Calculated properties

compound	symmetry	system	theory	remark	result
SiHCl2 adsorbed on Si-terminated MnP-type RhSi(011) (axes b < a < c) precovered with 4.4 PF3 per nm²	-	slab cell with a surface area of 1.58 nm²	r2SCAN+rVV10//rev-vdW-DF2	the same calculation in rev-vdW-DF2 missed its lab check on clean surfaces; an adsorbed state may be short-lived	change in adsorbate binding energy from the clean surface (positive = weakened, negative = strengthened) 1.19 eV
reaction Ru(CH2CHCHCH2)(PhEt)* → Ru(CH2CHCHCH2)* + PhEt* on Ru(0001) precovered with 7.5 O per nm²	-	1.59 nm² cell, PhEt: ethylbenzene	RPBE//rev-vdW-DF2	the saddle is mainly another motion than the bond's breaking	transition-state energy referenced to the vapor-phase reactant 0.79 eV; transition-state energy relative to that on the clean surface, both referenced to the gas phase 1.11 eV
Pd(111) slab, initially bare, with O surface coverage of 15.3 atoms per square nanometre	-	reaction 1/2 O2(g) → O(surface), 0.79 nm² slab cell	RPBE//r2SCAN+rVV10	r2SCAN+rVV10 missed its lab check; a rebuilt layer, which a real surface needn't reach; its electronic state is in doubt; r2SCAN+rVV10's magnetism here may be an artefact	cumulative average reaction energy up to this coverage, starting from zero -0.31 eV; avg. reaction energy, initial coverage 11.5 nm⁻², final coverage as stated -0.17 eV
fourth transition state in the aqueous oxidation of the Si-H bond of SiH(NH2)2-H (a cluster model of hydrogen-rich nitride or polysilazane) by H2O2	-	3 further explicit waters, etchant at 1 mol/L, multistep oxidation; at this point: 3 H transfers	B3LYP-D4/C-PCM	-	Si–H_LG distance (LG: leaving group) 1.492 Å; magnitude of the unstable-mode frequency 709 cm-1
HfZrO4	Cmmm	Li on Zr's site, with the pure elements as reservoirs	HSE	a hybrid suits this metal reservoir poorly; not checked against measurements	E_form (E_F at midgap) 6.83 eV; ground-state defect charge for E_F − E_V = E_g/2 -3 e; defect formation energy ΔH_D,q (q = +3, E_F = E_V) 8.67 eV; defect formation energy ΔH_D,q (q = +2, E_F = E_V) 8.99 eV; defect formation energy ΔH_D,q (q = +1, E_F = E_V) 9.98 eV; defect formation energy ΔH_D,q (q = -3, E_F = E_V) 14.87 eV
solid Tb(C5Me5)2(allyl)	-	I-4 phase, molecular solid, 4 formula units in each primitive cell	r2SCAN+rVV10//rev-vdW-DF2	the same calculation in rev-vdW-DF2 missed its lab check on differences between like compounds	sublimation energy at 0 K without ZPE 134.6 kJ/mol; latent heat of sublimation at 298 K, estimated by subtracting 2RT from the static energy 129.6 kJ/mol
intermediate of the gas-phase protolysis Pt(acac)2 + (CH3)3CNH2 → Pt((CH3)3CNH)(acac) + Hacac	-	singlet, whose only reacting bonds are the old H-N and the new Pt-N, off the path; Hacac: acetylacetone (enol), acac: acetylacetonate	ωB97M-V//ωB97X-D3(BJ)	not checked against measurements	enthalpy at 298 K with respect to the infinitely separated reactants -80.5 kJ/mol
ZnTe	F-43m	C on Te's site, charge -2	r²SCAN	-	C displacement from the ideal lattice site 0.00 Å
the aqueous oxidation of the Si-Si bond of SiH(SiH3)F-SiH3 (a cluster model of silicon) by H2O2 with HF	-	3 further explicit waters, etchant at 1 mol/L, its parts already together, multistep oxidation	ωB97M-V/C-PCM//B3LYP-D4	this method missed its lab check	Δ‡G at 25 °C (greatest increase from the reactants or any preceding local minimum) 91.2 kJ/mol; log10 of the reaction rate per bond in 1/s from the Eyring equation at 25 °C with the preassociated etchant complex at 1 M -3.2
zircon (ZrSiO4)	-	vacancy–La complex (V_O–La_Zr), charge 0, spin 1/2, about Cs symmetry, nucleus: Si with 3 O at 1.61 to 1.62 Å, with the most spin	HSE	this charge is never the stable one; the isotropic part lacks core polarization	²⁹Si principal hyperfine coupling constant (smallest in magnitude) -481 MHz; median-magnitude eigenvalue of A(²⁹Si) -482 MHz; largest-magnitude principal value of the ²⁹Si hyperfine tensor -610 MHz
Pt on Si's site near the interface of pseudomorphic Si0.75Ge0.25 on Si(001)	-	2.1 Å into the Si0.75Ge0.25 from interface 1, at a site bonded to 4 Si, Fermi level at the VBM of Si0.75Ge0.25, against fcc Pt and Si	r²SCAN	one site in one model; not checked against measurements	formation energy of the defect with charge q = +1 0.26 eV; formation energy of the defect with charge q = 0 0.20 eV; formation energy of the defect with charge q = -1 0.66 eV; formation energy of the defect with charge q = -2 1.36 eV
MoSi2 (molybdenum silicide)	I4/mmm	V_Si–H complex	RPBE on rescaled r2SCAN geometries	not checked against measurements	log10 of the vacancy concentration per host atom required to trap 50% of the H at 100 °C -20.8; log10 of the vacancy concentration per host atom required to trap 50% of the H at 400 °C -11.8; log10 of the vacancy concentration per host atom required to trap 50% of the H at 800 °C -7.7